Simulation summary

ZnCoZr2 (space group P4/mmm) / HSE (remark: not the ground state; doubtful) / computed band gap 0.00 eV